Compound  Method  Relative energy (starting structure = 0) [eV]
Si with 2 Na and 1 H added and 1 host atom(s) removed (charge state −1, configuration 66771f)  Ours   (PBEsol)  0.65